Hg4Cd4SSeTe6 (space group Pmm2) by DFT-r2SCAN -> volume 33.3 Å3/atom
CuPt-ordered GaP0.5As0.5 by revPBE -> volume 23.0 Å3/atom
ordered In0.75Ga0.25N (space group P-43m) by DFT-PBE -> ρ_calc 6.538 g/cc, ⟨dNN⟩ 2.068 Å, a-axis length 4.925 Å, avg. distance from In to its 4 NNs 2.180 Å, avg. distance from Ga to its 4 NNs 2.002 Å
Ga2In2As3Sb (space group Pmm2) by DFT (LDA) -> volume 26.1 Å3/atom